Calculated properties

Compound	Symmetry	System	Theory	Remark	Result
amorphous HfO2 surface with an F coverage of 6.7 nm⁻²	-	reaction HfBr3* + F* → Hf vacancy + HfFBr3(g) at a top Hf atom (originally bonded to 5 F and 1 O), 1.19 nm² surface cell	HSE06-D3(BJ)//r2SCAN+rVV10	not checked against measurements; a state may be metastable; one patch of a glass that a learned potential made; the surface is metastable, as it has a lower form	energy required for desorption of the etch product 4.18 eV
the gas-phase dissociation InH3(C2H4)⁻ → InH2(C2H4) + H⁻	-	-	ωB97M-V//ωB97X-D3(BJ)	not checked against measurements	dissociation energy at 0 K 2.73 eV
bare NiSi(010), in the setting Pnma, whose b is the shortest axis	-	C atom (bonded to 3 H and Al) of intact adsorbed AlMe2Cl, coverage 0.89 per nm²	RPBE ΔSCF on r2SCAN+rVV10 geometries	not checked against measurements; the thin slab distorts; the surface is metastable, as it has a lower form; at best metastable, as a reacted form is lower	C 1s XPS chemical shift vs. gas-phase Al(CH3)2Cl (its C bonded to 3 H and Al), corrected by adding the work function of the surface without the adsorbate -1.70 eV
gas-phase dissociative ionization e⁻ + Pt(CO)2(SMe2) → Pt(CO)2⁺ + Me2S + 2 e⁻	-	-	r2SCAN-D4//ωB97X-D3(BJ)	not checked against measurements	0 K thermochemical limit for the reaction 10.21 eV
OH⁻-mediated Ge–O cleavage of Ge(OH)3-OSi(OH)3, a cluster model of oxidized SiGe, in aqueous solution	-	3 added explicit waters, c(etchant) = 1 mol/L, along the associative path	PBE0-D3(BJ)/SMD//B3LYP-D4	this method missed its lab check; the change with temperature is unreliable	log10 of the Eyring rate constant per bond (s⁻¹) at 80 °C and 1 M etchant 8.8
a-InGaZnO (In:Ga:Zn = 1:1:2)	-	O atom (bonded to 2 In, 1 Ga and 1 Zn; 3.70 Å from the defect) at interstitial H (charge -1; as a hydroxyl; nearest metals Zn at 2.5 Å, In at 2.6 Å, Zn at 2.6 Å, Zn at 2.9 Å and Zn at 3.0 Å)	DFT (r2SCAN)	not checked against measurements; a learned potential made the glass; it may ionize in a larger cell; metals trap two of the electrons, and in HSE06 such forms are almost never as stable as charge +1; includes a lasting rearrangement of the glass; without the cell's charged background, about 0.2 eV higher per unit of positive charge; with the core hole its sign may differ	initial-state contribution to the O 1s binding energy shift from the average over O atoms in the defect-free film 0.01 eV; initial-state O 1s core-level binding energy shift relative to the same atom in the defect-free structure 0.04 eV
reaction Ir(Me-amd)* → Ir(CH3NC(CH3)NCH2)* + H* on Al/Ir-terminated IrAl(110)	-	Me-amd: N,N'-dimethylacetamidinate	rev-vdW-DF2	this method missed its lab check	barrier height from the adsorbed reactant to the transition state 0.46 eV
aluminum-doped Hf0.5Zr0.5O2, antipolar orthorhombic phase (Pbca), 6.25% of cation sites doped, 1.56% of oxygen sites vacant as compensation	-	on a (001) polar-phase template at -1% epitaxial strain, in its own energetically favored orientation, one Hf15Zr15Al2O63 quasirandom configuration	HSE06 on r2SCAN+rVV10 geometries	not checked against measurements	HOMO offset relative to the polar Pca2_1 film, with levels aligned at the anions -0.04 eV; CBM relative to the polar Pca21 film's CBM, anion-aligned 0.12 eV
Al3O3N (amorphous)	-	reaction Al-N + H2O → Al-OH + H-N of one molecule with one Al-N bond, at one 1.89 Å bond picked as typical, with the attacked Al bonded to 2 O and 2 N, and the leaving N to 4 Al at angles of 95°, 105° and 127° to the bond, in the product	r2SCAN+rVV10	a learned potential made the glass; other bonds change too; the molecule falls apart with no barrier; the attacked bond doesn't fully break	Bader charge on Al at the site of attack 2.47 e; Bader charge q(N) of the leaving atom -2.00 e; Bader effective charge of the O atom originating from the molecule -1.51 e; Bader charge q(H) of the transferred atom 0.39 e
C54 TiGe2	-	cell axes in order of increasing length a, b, c	DFT (PBEsol)	not checked against measurements	ballistic conductance per unit area across the (001) plane 0.481 ×10¹⁵ S/m²; ballistic conductance per unit area across the (100) plane 0.588 ×10¹⁵ S/m²; ballistic conductance per unit area across the (010) plane 0.514 ×10¹⁵ S/m²; ballistic conductance per unit area across the (110) plane 0.567 ×10¹⁵ S/m²; ballistic conductance per unit area across the (101) plane 0.557 ×10¹⁵ S/m²; ballistic conductance per unit area across the (011) plane 0.540 ×10¹⁵ S/m²
the reaction CHC* → C2* + H* on Al/Sc-terminated Al3Sc(111)	-	-	r2SCAN+rVV10//rev-vdW-DF2	not checked against measurements; the surface itself rearranges	reaction energy at infinite separation of the adsorbed species -0.19 eV
amorphous InGaZnO4 with a low mass density of 5.24 g cm⁻³	-	In atom (with a share of the trapped electrons; neighbours O at 2.09, 2.18, 2.19 and 2.19 Å; nearest metal In at 2.86 Å; 2.59 Å from the defect) at interstitial H (charge -1; as a hydroxyl; nearest metals In at 2.6 Å, Zn at 2.6 Å, Ga at 3.0 Å, Ga at 3.0 Å and Ga at 3.1 Å)	r2SCAN ΔSCF	not checked against measurements; a learned potential made the glass; metals trap two of the electrons, and in HSE06 such forms are almost never as stable as charge +1; without the cell's charged background, about 0.2 eV higher per unit of positive charge	In 3d chemical shift in binding energy, referenced to the average of all In sites in the defect-free film -0.37 eV
non-polar orthorhombic (Pbcn) HfO2 with uncompensated vacancies on 6.25% of the O sites	-	Hf32O60 supercell, zero stress	r2SCAN+rVV10	-	effective coordination number of Hf 5.5; mean bond distance of Hf to its bonded neighbours 2.076 Å; effective coordination number of O 2.9; mean bond distance of O to its bonded neighbours 2.078 Å
the gas-phase dissociative electron attachment e⁻ + SnH3Cl → SnH2Cl⁻ + H	-	-	ωB97M-V//ωB97X-D3(BJ)	not checked against measurements	0 K thermochemical limit for the reaction 0.60 eV
the reaction CH2CHCHCH* → CHCHCHCH* + H* on Mo(110)	-	-	RPBE//rev-vdW-DF2	-	barrier height from the adsorbed reactant to the transition state 0.33 eV
β-Si3N4	P63/m	substitutional B impurity at the Si site, charge 0, spin 1/2, about Cs symmetry, nucleus: N with 1 B at 1.74 Å and 2 Si at 1.81 Å, with the most spin	r2SCAN on HSE06 geometries	in a test radical the isotropic part was over 25% off the all-electron value	¹⁴N isotropic hyperfine coupling constant 49.1 MHz; dipolar hyperfine coupling T of ¹⁴N (A∥ = A_iso + 2T) 34.2 MHz
wurtzite GaN	P63mc	F at an interstitial site, total spin moment of 1 μB in the 0 charge state and 0 μB in the -1 charge state	DFT (r2SCAN)	one charge is never the lowest (negative U); from an extrapolated curve; such barriers missed their lab check, and real ones can be far lower	Marcus activation energy for electron capture by the defect in charge state 0 0.09 eV; classical h⁺ capture barrier (CCD curve crossing, q_initial = -1) 0.31 eV; Marcus activation energy for hole capture by the defect in charge state -1 0.29 eV
OH on unpassivated C54-TiSi2(001)	-	associative (non-dissociative) adsorption at 0.64 nm⁻²	RPBE	not checked against measurements; the thin slab distorts; the surface is metastable, as it has a lower form	energy of adsorption, negative when adsorption is favorable -4.01 eV
the reaction CH3C(CH3)O* → CH3CCH3* + O* on W(110)	-	-	r2SCAN+rVV10//rev-vdW-DF2	not checked against measurements	reaction energy at infinite separation of the adsorbed species -1.50 eV
gaseous SiCl2Br	-	name: bromodichlorosilyl radical	B2GP-PLYP-D3(BJ)//ωB97X-D3(BJ)	not checked against measurements	vertical ionisation energy (VIE) 8.94 eV; EA (vertical) 1.92 eV; adiabatic electron affinity EA_ad 2.92 eV; vertical detachment energy of the anion 3.71 eV
O-deficient monoclinic ZrO2 (P21/c) with 4.69% of O sites vacant and uncompensated	-	Zr32O61 supercell, zero stress	HSE06 on r2SCAN+rVV10 geometries	not checked against measurements	ΔE_HOMO relative to the polar Pca2_1 phase, aligned at the anions 0.65 eV; E_CBM − E_CBM(polar Pca21 phase), aligned at the anions -0.10 eV
c-Si	-	Ta on a lattice site, total spin moment of 1 μB in the 0 charge state and 2 μB in the -1 charge state	DD-r2SCAN	such values missed their lab check	spectral width of the emission at T = 0 K (e⁻ capture, initial q = 0) 0.07 eV; emission FWHM at 0 K for hole capture in charge state -1 0.07 eV
gas-phase reaction ZnMe(NSi2H6) → ZnMe + NSi2H6	-	NSi2H6: disilylamido	PBE0-D3(BJ)	-	Zn-N bond length to the leaving ligand in the reactant 1.832 Å; total bond order to the leaving ligand (Wiberg-Mayer analysis) 0.37; relaxed force constant of the cleaved bond, before cleavage 295 N/m; q_Bader(leaving ligand) in the reactant -0.61 e; vertical bond dissociation energy, electronic energy only 404 kJ/mol
OH/H-terminated AlN(10-10) (one OH on each top-layer Al, one H on each top-layer N)	-	Si atom (in C3H9Si; bonded to 3 C, and to O of the surface) of the adsorbed product of the step O-H* + SiMe3(NMe2) → O-SiMe3* + HNMe2, adsorbed at a surface density of 1.08 × 10¹⁴ per cm²	HSE06 ΔSCF on r2SCAN+rVV10 geometries	not checked against measurements; the surface is metastable, as it has a lower form; the product may have lower forms	Si 2p3/2 binding energy minus that of Si coordinated by one N and 3 C in gas-phase N-(trimethylsilyl)dimethylamine -0.38 eV
cleavage of the Hf–O bond of HfF3–OSi(OH)3, a molecular model of hafnium silicate, by H2O2 in aqueous solution with retention of the O–O linkage	-	with 3 extra explicit water molecules and 1 M etchant, route where the new group first attaches to the metal	r2SCAN-D4/SMD//B3LYP-D4	this method missed its lab check; the change with temperature is unreliable; the metal has fewer neighbors than in many solids, so may react far more easily than its film; the metal may hold too few waters; ωB97M-V's barriers on metals are below measured ones; forms with a further bridge, which can be much lower, were left out	log10 of the Eyring rate constant per bond (s⁻¹) at 80 °C and 1 M etchant 5.4
C dangling bond (backed by three Si) with added NH2 near the interface of SiO2 on the polar faces of 4H-SiC	-	0.9 Å from the SiO2/4H-SiC(000-1) C-face interface (interface 2), on the 4H-SiC side	DFT (r2SCAN)	one site in one model; this method missed its lab check	nitrogen-hydrogen bond length, charge state 0 1.011 Å; harmonic N-H stretch wavenumber, charge state 0 3520 cm⁻¹; anharmonic N–H stretch-mode frequency at charge state 0 3355 cm⁻¹; harmonic ν̃(N–D) for defect charge 0 2572 cm⁻¹; N-D local vibrational mode (LVM) frequency with anharmonic correction, charge state 0 2484 cm⁻¹
a-SiO2 (4.1 OH/nm²)	-	butanethiol adsorbed, 1.45 nm² supercell	r2SCAN+rVV10	one patch of a glass that a learned potential made; the slab has a lower form	Δμz of the cell on adsorption, with z along the outward normal and positive meaning positive end outward 0.12 e Å; zero-point vibrational energy correction to E_ads 0.04 eV; harmonic-limit adsorption entropy at 250 °C, 1 bar -177 J/(mol K)
Si-doped monoclinic HfO2 (P21/c) with 6.25% of cation sites substituted	-	on a (111) polar-phase template at 0% epitaxial strain, in its own energetically favored orientation, one Hf30Si2O64 quasirandom configuration	r2SCAN+rVV10	the monoclinic phase is strongly distorted	average Z*_Born(Si) 4.13 e; average Z*_Born(Hf) 5.18 e; average Z*_Born(O) -2.56 e
SiO2 on (110)-oriented Si0.75Ge0.25 strained to match the silicon lattice	-	O vacancy (charge 0; 0.9 Å into the amorphous SiO2 from the interface; nearest its centre are Si at 1.4 Å, Si at 1.4 Å and O at 2.4 Å) in a stack	PBEsol on HSE06 geometries	atoms' shifts narrowly missed their lab check; one small model of the interface	defect-induced Si 2p XPS binding energy shift in the initial-state approximation for the one atom of the lower-valued of 2 types located 3.3 Å from the center of the defect 0.09 eV; change in Si 2p binding energy on introducing the defect (initial-state model, single atom, higher in value of 2 kinds of site 3.3 Å from the defect centre) 0.24 eV; initial-state shift in the 1s binding energy of one oxygen atom caused by the defect centered 3.5 Å away 0.02 eV; defect-induced initial-state O 1s binding-energy shift averaged over 2 atoms 3.7 Å from the defect center 0.01 eV; defect-induced initial-state O 1s binding-energy shift averaged over 2 atoms 3.8 Å from the defect center 0.01 eV; initial-state shift in the 1s binding energy of one oxygen atom caused by the defect centered 3.9 Å away 0.01 eV
unimolecular gas-phase decomposition of IrO2(OH) to IrO2 + OH	-	-	PBE0-D3(BJ)//ωB97X-D3(BJ)	not checked against measurements	bond dissociation energy at 0 K 3.54 eV
wurtzite AlN with Mg on 8.33% of the cation sites and Hf on 8.33% of the cation sites	-	stress-free, one quasi-random Al40Mg4Hf4N48 cell	DFT (LDA)	the same calculation in r2SCAN+rVV10 missed its lab check	kt^2 12.9 %
amorphous GeS2	-	reaction Ge-S + H2O → Ge-OH + H-S of one molecule with one Ge-S bond, mean over 3 typical bonds	PBE0-D3(BJ) on r2SCAN+rVV10 geometries	the same calculation in r2SCAN+rVV10 missed its lab check on reaction energies; a learned potential made the glass	reaction energy relative to the gas-phase molecule and the pristine glass (negative = exothermic) 0.44 eV